{"compound": "Co3Ga2Ge", "space_group": "Cmmm", "system": "+2.4% shear strain between [100] and [001]", "method": "r²SCAN", "net magnetic moment μ [μB/atom]": 0.32}
{"compound": "CuAuBa2", "space_group": "Fm-3m", "system": "on the lattice of Ca2AuCu", "method": "HSE06", "lowest optical phonon frequency at Γ (imaginary shown as negative) [cm⁻¹]": 78.31}